First-principles data

* tetragonal LaIrGa₃ in I4mm: HSE06 hybrid DFT E_f -0.8 eV/atom
* tetragonal ordered Si₀.₅Ge₀.₁Sn₀.₄ in I4̄m2, P = 4 GPa: DFT-LDA calculated minimum direct band gap 0.264 eV